Zn3BaF9 (P6/mmm) by r2SCAN → plasma frequency 1.88 eV, rms Fermi velocity 2.28 ×10⁵ m/s, resistivity times mean free path 35.4 ×10⁻¹⁶ Ω m², lowest plasma frequency 1.42 eV, highest plasma frequency 2.56 eV, resistivity times mean free path along best axis 19.3 ×10⁻¹⁶ Ω m²